Computed values

Ge–O bond cleavage in Ge(OH)3-OGe(OH)3 (a cluster model of GeO2) by F⁻ in aqueous solution, 4 extra explicit H2O, [etchant] = 1 M, associative pathway by ωB97M-V/C-PCM//B3LYP-D4 (remark: this method missed its lab check) → free energy of the pre-reaction complex with respect to the isolated reactants at 25 °C -19.0 kJ/mol, ΔG_TS1 relative to the sum of the isolated reactants (Ge–F bond making, T = 25 °C) -8.7 kJ/mol, relative Gibbs energy of intermediate 1 (adduct, 25 °C, separated reactants = 0) -32.2 kJ/mol, Gibbs free energy of the second transition state (H transfer) relative to the separated reactants at 25 °C 39.4 kJ/mol, Gibbs free energy of the second intermediate (adduct) relative to the separated reactants at 25 °C 25.5 kJ/mol, Gibbs free energy of TS3 (Ge-O bond cleavage and H transfer) relative to the separated reactants at 25 °C 29.3 kJ/mol
aqueous-phase Si-N cleavage by HF + H3PO4 in Si(NH2)F2-NHSiH3 (SiN cluster model), 3 additional explicit water molecules, 1 M preassociated etchant, associative pathway by ωB97M-V/C-PCM//B3LYP-D4 (remark: this method missed its lab check) → free energy of the pre-reaction complex with respect to the isolated reactants at 25 °C 39.1 kJ/mol, relative Gibbs energy of intermediate 1 (adduct, 25 °C, separated reactants = 0) -29.7 kJ/mol, ΔG‡ of TS2 measured from the separated reactants at 25 °C (Si–F formation with 2 H transfers) 9.6 kJ/mol, Gibbs free energy of the second intermediate (adduct) relative to the separated reactants at 25 °C -30.9 kJ/mol, ΔG‡ of TS3 (step with 2 H transfers) with respect to the separated reactants at 25 °C -17.0 kJ/mol, Gibbs free energy change for forming the third intermediate (adduct) from the isolated reactants at 25 °C -92.7 kJ/mol
the aqueous cleavage of the Ge-O bond of Ge(OH)3-OGe(OH)3 (a cluster model of GeO2) by HF, 2 further explicit waters, etchant at 1 mol/L, associative path by ωB97M-V/C-PCM//B3LYP-D4 (remark: this method missed its lab check) → free energy of the pre-reaction complex with respect to the isolated reactants at 25 °C 27.6 kJ/mol, free energy of TS1 (Ge–F formation with H transfer) relative to the isolated reactants at 25 °C 47.9 kJ/mol, relative Gibbs energy of intermediate 1 (adduct, 25 °C, separated reactants = 0) 30.6 kJ/mol, Gibbs free energy of the second intermediate (adduct) relative to the separated reactants at 25 °C 10.5 kJ/mol, G(product complex) − G(separated reactants) at 25 °C 20.7 kJ/mol
the aqueous cleavage of the Si-O bond of Si(OH)2F-OSi(OH)3 (a cluster model of SiO2) by H3PO4, 4 further explicit waters, etchant at 1 mol/L, associative path by ωB97M-V/SMD//B3LYP-D4 (remark: this method missed its lab check) → free energy of the pre-reaction complex with respect to the isolated reactants at 25 °C 14.3 kJ/mol, free energy of TS1 (Si–O formation with H transfer) relative to the isolated reactants at 25 °C 30.9 kJ/mol, relative Gibbs energy of intermediate 1 (adduct, 25 °C, separated reactants = 0) 22.9 kJ/mol, Gibbs free energy of the second transition state (H transfer) relative to the separated reactants at 25 °C 61.6 kJ/mol, Gibbs free energy of the second intermediate (adduct) relative to the separated reactants at 25 °C 59.0 kJ/mol, free energy at 25 °C of the third activated complex (cleavage of the Si-O bond) with the separated reactants taken as zero 59.4 kJ/mol
aqueous cleavage of the Si-H bond of SiH2(NH2)-H (a cluster model of hydrogen-rich nitride or polysilazane) by water, pure water, 3 explicit water molecules added, via the associative pathway by PBE0-D3(BJ)/SMD//B3LYP-D4 (remark: this method missed its lab check) → free energy of the pre-reaction complex with respect to the isolated reactants at 25 °C 10.8 kJ/mol, ΔG_TS1 vs. isolated reactants (Si–O bond making plus 4 H transfers, T = 25 °C) 59.4 kJ/mol, Gibbs free energy of the intermediate (adduct) relative to the separated reactants at 25 °C -13.4 kJ/mol, ΔG(TS2) vs. separated reactants (Si-H breaks, 2 H transfers, 25 °C) 77.2 kJ/mol, G(product complex) − G(separated reactants) at 25 °C -84.0 kJ/mol
NH3-aided aqueous reaction of water with the SiGe model cluster SiH3-GeH3 that breaks the Si–Ge bond, direct mechanism with no adduct intermediate, 3 additional explicit waters, etchant concentration 1 mol/L by ωB97M-V/C-PCM//B3LYP-D4 (remark: this method missed its lab check) → free energy of the pre-reaction complex with respect to the isolated reactants at 25 °C 40.4 kJ/mol, ΔG‡(TS1) from separated reactants for Si–O formation, Si–Ge cleavage and H transfer at 25 °C 72.3 kJ/mol, free energy at 25 °C of the bond-cleaved intermediate with a new group on the centre, relative to the isolated reactants 47.3 kJ/mol, Gibbs free energy of the second transition state (H transfer) relative to the separated reactants at 25 °C 51.2 kJ/mol, G(product complex) − G(separated reactants) at 25 °C -26.5 kJ/mol
Ga-O bond-breaking reaction in aqueous etching of Ga silicate by the F⁻ ion (cluster model Ga(OH)2(H2O)-OSi(OH)3), microsolvated by 3 extra waters, 1 mol/L etchant, metal binds the entering ligand first by ωB97M-V/SMD//B3LYP-D4 (remark: this method missed its lab check; includes the metal's uptake of water; the metal may hold too few waters; forms with a further bridge, which can be much lower, were left out) → free energy of the pre-reaction complex with respect to the isolated reactants at 25 °C -15.0 kJ/mol, relative free energy of the pre-cleavage intermediate carrying a new non-aqua ligand on the metal (25 °C, sum of isolated reactants set to zero) -30.7 kJ/mol, ΔG(separated reactants → TS2) for Ga–O bond cleavage with 2 transfers of H at 25 °C 23.5 kJ/mol
aqueous cleavage of the Ge-H bond of GeH2(GeH3)-H (a cluster model of germanium) by HF with H3O⁺, extra explicit H2O: 3, etchant: 1 mol/L, preassociated, pathway: direct, no adduct by LC-ωPBE-D3(BJ)/SMD//B3LYP-D4 (remark: this method missed its lab check) → free energy of the pre-reaction complex with respect to the isolated reactants at 25 °C 28.3 kJ/mol, free energy barrier measured from the isolated reactants at 25 °C for forming Ge–F and breaking Ge–H with 3 H transfers 137.9 kJ/mol, G(product complex) − G(separated reactants) at 25 °C 15.1 kJ/mol
cleavage of the Ge–Si bond by aqueous OH⁻ in the Ge(SiH3)(OH)2-SiH3 cluster model of SiGe, 6 extra explicit H2O, [etchant] = 1 M, associative pathway by ωB97M-V/C-PCM//B3LYP-D4 (remark: this method missed its lab check) → free energy of the pre-reaction complex with respect to the isolated reactants at 25 °C 0.4 kJ/mol, ΔG_TS1 vs. isolated reactants (Ge–O bond making plus 2 H transfers, T = 25 °C) 25.4 kJ/mol, relative Gibbs energy of intermediate 1 (adduct, 25 °C, separated reactants = 0) 16.9 kJ/mol, ΔG_TS2 relative to the free reactants (Ge-Si breaking, T = 25 °C) 63.3 kJ/mol, Gibbs free energy change at 25 °C from the separated reactants to the second intermediate, with the bond broken and a new group bonded to the central atom 54.1 kJ/mol, Gibbs energy ΔG of transition state 3 (hydrogen transfer step) with respect to infinitely separated reactants at 25 °C 64.6 kJ/mol
Si-H bond of Si(SiH3)F2-H, a cluster model of Si, cleaved in water by OH⁻ with N(CH3)4⁺, 3 additional explicit water molecules, 1 M preassociated etchant, associative pathway by ωB97M-V/SMD//B3LYP-D4 (remark: this method missed its lab check) → free energy of the pre-reaction complex with respect to the isolated reactants at 25 °C 27.0 kJ/mol, relative Gibbs energy of intermediate 1 (adduct, 25 °C, separated reactants = 0) -63.9 kJ/mol, Gibbs free energy change at 25 °C from the separated reactants to the second intermediate, with the bond broken and a new group bonded to the central atom 2.1 kJ/mol, G(product complex) − G(separated reactants) at 25 °C -149.9 kJ/mol
aqueous-phase scission of the zinc–selenium bond in Zn(OH)(H2O)2-SeH (a molecular model for ZnSe) by HF, microsolvated by 3 extra waters, 1 mol/L etchant, metal binds the entering ligand first by r2SCAN-D4/SMD//B3LYP-D4 (remark: this method missed its lab check; includes the metal's uptake of water; the metal may hold too few waters) → free energy of the pre-reaction complex with respect to the isolated reactants at 25 °C -42.1 kJ/mol, ΔG_TS1 relative to the sum of the isolated reactants (Zn–F bond making, T = 25 °C) -18.8 kJ/mol, relative free energy of the pre-cleavage intermediate carrying a new non-aqua ligand on the metal (25 °C, sum of isolated reactants set to zero) -45.8 kJ/mol, ΔG_TS2 relative to the free reactants (Zn-Se breaking, T = 25 °C) 14.1 kJ/mol, G(product complex) − G(separated reactants) at 25 °C -6.4 kJ/mol
the aqueous oxidation of the Si-Si bond of Si(OH)-Si at a corner of a ten-atom cage cut from silicon and capped with H, as on a (111) face (a cluster model of silicon) by ClO⁻, 3 further explicit waters, etchant at 1 mol/L, one-step oxidation by ωB97M-V/SMD//B3LYP-D4 (remark: this method missed its lab check) → free energy of the pre-reaction complex with respect to the isolated reactants at 25 °C 13.9 kJ/mol, Gibbs energy of the transition state relative to the separated reactants (2 Si-O bonds form, Si-Si breaks and O-Cl breaks, 25 °C) 36.1 kJ/mol, G(product complex) − G(separated reactants) at 25 °C -462.4 kJ/mol
the aqueous cleavage of the Si-O bond of Si(OH)2F-OSiH3 (a cluster model of SiO2) by HF2⁻, no further explicit waters, etchant at 1 mol/L, associative path by ωB97M-V/SMD//B3LYP-D4 (remark: this method missed its lab check; with so few waters the separated reactants lie too high, so the etchant seems too reactive) → free energy of the pre-reaction complex with respect to the isolated reactants at 25 °C -10.7 kJ/mol, ΔG_TS1 relative to the sum of the isolated reactants (Si–F bond making, T = 25 °C) 5.6 kJ/mol, Gibbs free energy of the intermediate (adduct) relative to the separated reactants at 25 °C -10.5 kJ/mol, ΔG(separated reactants → TS2) for Si–O bond cleavage with transfer of hydrogen at 25 °C 23.4 kJ/mol, G(product complex) − G(separated reactants) at 25 °C -27.4 kJ/mol
the aqueous oxidation of the Si-Si bond of SiH3-SiH3 (a cluster model of silicon) by H2O2, 4 further explicit waters, etchant at 1 mol/L, multistep oxidation by DLPNO-CCSD(T)/CBS//B3LYP-D4 plus ωB97M-V/SMD solvation (remark: this method missed its lab check) → free energy of the pre-reaction complex with respect to the isolated reactants at 25 °C 31.1 kJ/mol, G_rel (intermediate, scissile bond intact, 25 °C, zero at separated reactants) 110.3 kJ/mol, second transition-state free energy at 25 °C for silicon–oxygen bond formation with hydrogen transfer and cleavage of the Si–Si and O–O bonds, referenced to infinitely separated reactants 128.4 kJ/mol, G(product complex) − G(separated reactants) at 25 °C -485.1 kJ/mol
aqueous-phase scission of the aluminum–nitrogen bond in Al(OH)2(H2O)-NHAl(OH)2(H2O) (a molecular model for AlN) by HCl, extra explicit H2O: 3, etchant: 1 mol/L, preassociated, pathway: direct, no adduct by DLPNO-CCSD(T)/CBS//B3LYP-D4 plus ωB97M-V/SMD solvation (remark: this method missed its lab check; includes the metal's uptake of water; the metal may hold too few waters; forms with a further bridge, which can be much lower, were left out) → free energy of the pre-reaction complex with respect to the isolated reactants at 25 °C -48.0 kJ/mol, G(TS) − G(separated reactants) at 25 °C for forming Al-Cl and breaking Al-N 14.0 kJ/mol, G(product complex) − G(separated reactants) at 25 °C -84.2 kJ/mol
the aqueous cleavage of the Si-O bond of Si(OH)2-O in the ring Si(OH)2O(SiH2O)3 (a cluster model of SiO2) by H2PO4⁻, 3 further explicit waters, etchant at 1 mol/L, associative path by PBE0-D3(BJ)/SMD//B3LYP-D4 (remark: this method missed its lab check) → free energy of the pre-reaction complex with respect to the isolated reactants at 25 °C 2.6 kJ/mol, ΔG_TS1 relative to the sum of the isolated reactants (Si–O bond making, T = 25 °C) 48.8 kJ/mol, relative Gibbs energy of intermediate 1 (adduct, 25 °C, separated reactants = 0) 40.8 kJ/mol, Gibbs free energy of the second transition state (H transfer) relative to the separated reactants at 25 °C 67.2 kJ/mol, Gibbs free energy of the second intermediate (adduct) relative to the separated reactants at 25 °C 67.6 kJ/mol, G(product complex) − G(separated reactants) at 25 °C 1.0 kJ/mol